DFT results

| Crystal | Space group | Method | Minimum distance from Mo to any other atom [angstrom] |
|---|---|---|---|
| magnesium molybdate (MgMoO4) | C2/c | r2SCAN+rVV10 | 1.738 |